First-principles data

| Compound | Case | Functional | Remark | Result |
|---|---|---|---|---|
| isolated neutral Co–Zr diatomic system | lowest electronic state found, relative to the separate atoms | scalar-relativistic Hartree-Fock | not checked against measurements | V(r = 0.6 Å) 975.4 eV; V(r = 0.7 Å) 534.5 eV; V(r = 0.8 Å) 296.2 eV; V(r = 0.9 Å) 171.1 eV; V(r = 1 Å) 102.6 eV; V(r = 1.1 Å) 63.15 eV |
| isolated neutral Cr–Ga diatomic system | lowest electronic state found, relative to the separate atoms | scalar-relativistic CCSD(T) | not checked against measurements | V(r = 1.3 Å) 25.78 eV; V(r = 1.4 Å) 16.76 eV; V(r = 1.5 Å) 10.99 eV; V(r = 1.6 Å) 7.244 eV; V(r = 1.8 Å) 2.720 eV; V(r = 2 Å) 0.576 eV |
| isolated neutral W–Os diatomic system | lowest electronic state found, relative to the separate atoms | scalar-relativistic PBE0 | not checked against measurements | V(r = 0.45 Å) 7413.2 eV; V(r = 0.5 Å) 5211.1 eV; V(r = 0.6 Å) 2626.7 eV; V(r = 0.7 Å) 1422.3 eV; V(r = 0.8 Å) 804.4 eV; V(r = 0.9 Å) 466.5 eV |
| an isolated pair of neutral Kr and Sn atoms | lowest electronic state found, relative to the separate atoms | scalar-relativistic LDA | not checked against measurements | V(r = 1.3 Å) 65.50 eV; V(r = 1.4 Å) 45.10 eV; V(r = 1.5 Å) 31.07 eV; V(r = 1.6 Å) 21.35 eV; V(r = 1.8 Å) 9.949 eV; V(r = 2 Å) 4.469 eV |